Computed values

Compound  Symmetry  System  Method  Remark  Substitution energy [eV]
ilmenite-type zinc metastannate  -  Al substitutional on Sn, 1-in-8 replacement  DFT-PBE  -  -1.49
KCdSb  P4/nmm  Ga substituting for Cd, 1 in 8  DFT-PBEsol  -  0.21
ZnBi2SnO6  R3  As substituting for Bi (site 2 of 2), 1 in 8  DFT-PBEsol  -  0.60
Ti4S2Se3Te3  P3m1  Sb substituting for Te (site 3 of 3), 1 in 9  DFT-r2SCAN  doubtful: it includes the strain energy of another functional's geometry  1.38
RhAl2  Fm-3m  Si substitutional on Al, 1-in-16 replacement  AM05  doubtful  -0.16
In3Ga5N8  P3m1  Cd substitutional on Ga (site 3 of 5), 1-in-15 replacement  PET-OMat-S (machine-learned potential)  -  2.71
B4 magnesium oxide  -  Fe substitutional on Mg, 1-in-18 replacement  DFT-PBEsol  -  4.08
Si4C3Ge  Amm2  P substituting for Ge, 1 in 4  DFT-PBEsol  -  -1.50
NbWSe4  P-6m2  As substitutional on Se (next to 3 Nb), 1-in-16 replacement  rVV10  -  1.56
Ge4SSeTe2  Pm  Bi substitutional on Se, 1-in-4 replacement  DFT-r2SCAN  doubtful: it includes the strain energy of another functional's geometry  1.21
In3GaTe2Se2  P3m1  Sb substitutional on Se (next to 3 Ga), 1-in-8 replacement  r2SCAN+D3(BJ)  doubtful: it includes the strain energy of another functional's geometry  1.25
K2NaCl3  P-3m1  Cd substitutional on Na, 1-in-4 replacement  DFT-PBE  -  3.01
TaNb2N3  P-6m2  C substitutional on N (next to 6 Nb), 1-in-12 replacement  DFT-PBEsol  -  1.95
NiCuAl3  P3m1  Co substitutional on Ni, 1-in-6 replacement  DFT-PBE  -  -0.01
BiIn2SbTe6  Cm  Cd substitutional on In (site 2 of 2), 1-in-6 replacement  PET-OMAD-S (machine-learned potential)  doubtful: it includes the strain energy of another functional's geometry  0.25
W6RhPt  P4/mmm  Au substitutional on Pt, 1-in-4 replacement  DFT-PBE  doubtful: it includes the strain energy of another functional's geometry  1.18
CdZn3S3Te  P3m1  As substitutional on Te, 1-in-4 replacement  SevenNet-l3i5 (machine-learned potential)  -  0.66
Ba2HfZrO6  P4/mmm  As substitutional on O (next to 2 Hf), 1-in-18 replacement  DFT-PBEsol  -  7.75
Co3PdSi4  R3  Ga substitutional on Co, 1-in-12 replacement  DFT-PBE  doubtful: it includes the strain energy of another functional's geometry  2.98
silicon  P-1  substitutional As atom (site 4 of 4), 1-in-32 replacement  DFT-PBEsol  -  0.48
Ge7Si  R3  As substitutional on Si, 1-in-4 replacement  PBEsol+D3(BJ)  doubtful: it includes the strain energy of another functional's geometry  0.10
AgFeGa4Se8  P1  Bi substituting for Se (site 2 of 4), 1 in 16  DFT-r2SCAN  doubtful: it includes the strain energy of another functional's geometry  1.30
ScGaZnO4  R3m  Cd substituting for Sc, 1 in 4  PET-OMat-S (machine-learned potential)  -  7.53
Be2Cu  Fd-3m  Zn substitutional on Cu, 1-in-8 replacement  DFT-r2SCAN  doubtful: it includes the strain energy of another functional's geometry  0.20